DFT (r2SCAN) gives low-density a-InGaZnO4 (5.24 g/cm³) with interstitial H (hydroxyl O bridging Ga at 1.94 Å, Zn at 2.11 Å and In at 2.24 Å, 2.39 Å between H and the next-closest O, defect in the +1 state) (remark: a learned potential made the glass; this method's wavenumbers just missed their lab check) a harmonic vibrational frequency of the O-H stretch of 3638 1/cm, an O-H bond length of 0.974 Å and a Q_B(H) of 0.62 e.
DFT (r2SCAN) predicts that H_i defect in amorphous Ga-Zn oxide, cation ratio Ga:Zn = 5:1 (charge -1, hydroxyl O bonded to Ga at 1.92 and 2.17 Å, next O at 2.01 Å from H) (remark: a learned potential made the glass; this method's wavenumbers just missed their lab check) has a harmonic vibrational frequency of the O-H stretch of 3559 1/cm, an O-H bond length of 0.974 Å and a Q_B(H) of 0.59 e.
DFT (r2SCAN) predicts that interstitial hydrogen in amorphous indium gallium zinc oxide (In:Ga:Zn = 3:1:2) (charge -1, hydroxyl O bonded to Zn at 1.88 and 1.96 Å, next O at 2.14 Å from H) (remark: a learned potential made the glass; this method's wavenumbers just missed their lab check) has a harmonic vibrational frequency of the O-H stretch of 3673 1/cm, an O-H bond length of 0.967 Å and a Q_B(H) of 0.57 e.
DFT (r2SCAN) gives interstitial H in amorphous In-Ga-Zn oxide (In:Ga:Zn = 10:1:1) (charge -1, as a hydroxyl whose O is bonded to In at 2.23 Å, In at 2.26 Å, In at 2.48 Å, with the next O 1.91 Å from H) (remark: a learned potential made the glass; this method's wavenumbers just missed their lab check) a harmonic vibrational frequency of the O-H stretch of 3526 1/cm, an O-H bond length of 0.977 Å and a Q_B(H) of 0.59 e.
DFT (r2SCAN) gives interstitial H in amorphous In-Zn oxide (In:Zn = 1:1) (charge +1, as a hydroxyl whose O is bonded to Zn at 2.18 Å, In at 2.24 Å, In at 2.25 Å, with the next O 1.68 Å from H) (remark: a learned potential made the glass; this method's wavenumbers just missed their lab check) a harmonic vibrational frequency of the O-H stretch of 3252 1/cm, an O-H bond length of 0.986 Å and a Q_B(H) of 0.59 e.
DFT (r2SCAN) gives interstitial H in amorphous In2O3 (charge -1, as a hydroxyl whose O is bonded to In at 2.24 Å, In at 2.26 Å, In at 2.27 Å, with the next O 1.78 Å from H) (remark: a learned potential made the glass; this method's wavenumbers just missed their lab check) a harmonic vibrational frequency of the O-H stretch of 3116 1/cm, an O-H bond length of 0.996 Å and a Q_B(H) of 0.63 e.
DFT (r2SCAN) predicts that interstitial hydrogen in amorphous indium gallium zinc oxide (In:Ga:Zn = 2:2:1) (q = -1, O–H group with O–In = 2.12, 2.25, 2.43 Å and H···O = 2.14 Å to the next O) (remark: a learned potential made the glass; this method's wavenumbers just missed their lab check) has a harmonic vibrational frequency of the O-H stretch of 3645 1/cm, an O-H bond length of 0.969 Å and a Q_B(H) of 0.59 e.
DFT (r2SCAN) gives interstitial H in amorphous In-Ga-Zn oxide (In:Ga:Zn = 5:1:6) (charge +1, as a hydroxyl whose O is bonded to In at 2.10 Å, In at 2.26 Å, with the next O 2.02 Å from H) (remark: a learned potential made the glass; this method's wavenumbers just missed their lab check) a harmonic vibrational frequency of the O-H stretch of 3480 1/cm, an O-H bond length of 0.979 Å and a Q_B(H) of 0.59 e.